DFT results

Formula, Case, Method, Remark, Mixing energy relative to isostructural SnS2 and SnSe2 sheets [meV/atom]
Sn2Se3S, two-dimensional structure, LDA, doubtful: the cell and its end members may not have kept one structure, 4.429
SnSeS, sheet, PET-OMAD-S (machine-learned potential), doubtful: the cell and its end members may not have kept one structure, 5.972